We ran PET-OMat-S (machine-learned potential) on Ga3Al3P4As2 [P3m1] and found that its bulk modulus K is 73 GPa. When monoclinic ordered ZnS0.25Se0.25Te0.5 [#8] is calculated with Stillinger-Weber (force field), the bulk modulus K is 86 GPa. When cubic intermetallic Ti6PtPd [#200] is calculated with EAM (force field), the bulk modulus K is 128 GPa. We ran DFT-PBEsol on monoclinic ordered LiGaS0.5Te1.5 [#5] and found that its bulk modulus K is 33 GPa. We ran DFT (LDA) on tetragonal ordered In0.375Ga0.625Sb [#119] and found that its bulk modulus K is 51 GPa. We ran DFT-PBEsol on Ba2Zn4AlGaSn2 [Amm2] and found that its bulk modulus K is 53 GPa. We ran DFT-PBEsol on Ti3W5 [Im-3m] and found that its bulk modulus K is 235 GPa. When tetragonal B2CPt2Y [#139] is calculated with PET-OMat-S (machine-learned potential), the bulk modulus K is 205 GPa. We ran DFT-PBEsol on trigonal hafnium vanadium indium carbide HfVInC [#164] and found that its bulk modulus K is 144 GPa. When monoclinic ordered CdGeP1.5Sb0.5 [#5] is calculated with PET-OMat-S (machine-learned potential), the bulk modulus K is 55 GPa. We ran PET-OMat-S (machine-learned potential) on tetragonal calcium magnesium sulfide CaMgS2 [#123] and found that its bulk modulus K is 65 GPa. We ran PET-OMat-S (machine-learned potential) on rhombohedral zirconium platinum nickel germanide Zr4Pt3NiGe4 [#160] and found that its bulk modulus K is 142 GPa. We ran DFT-HSE06 on orthorhombic intermetallic Mg3Pt2Cu [#65] and found that its bulk modulus K is 105 GPa. When CaTlO6I [P312] is calculated with PBEsol+D3, the bulk modulus K is 86 GPa. We ran DFT-PBEsol on MgCdZn3O5 [R3m] and found that its bulk modulus K is 128 GPa. We ran DFT-PBEsol on tetragonal intermetallic ZrTiPt [#129] and found that its bulk modulus K is 161 GPa. We ran MACE-MPA-0 (machine-learned potential) on monoclinic strontium magnesium telluride SrMg5Te6 [#12] and found that its bulk modulus K is 42 GPa. When HfNb2Si6 [C222] is calculated with PET-OMat-S (machine-learned potential), the bulk modulus K is 160 GPa. We ran MACE-MPA-0 (machine-learned potential) on tetragonal magnesium silicide MgSi4 [#87] and found that its bulk modulus K is 71 GPa. We ran PET-OMat-S (machine-learned potential) on Sc3AuGa2 [P4/mmm] and found that its bulk modulus K is 83 GPa. We ran SevenNet-0 (machine-learned potential) on Ta2NbSb [Ama2] and found that its bulk modulus K is 204 GPa. We ran PET-OMat-S (machine-learned potential) on Mg2Sc2Ir4B [I4/mmm] and found that its bulk modulus K is 148 GPa. When orthorhombic intermetallic TiCuZnAl [#47] is calculated with PET-OMat-S (machine-learned potential), the bulk modulus K is 110 GPa. When KAlSbH [R3m] is calculated with PET-OMat-S (machine-learned potential), the bulk modulus K is 24 GPa.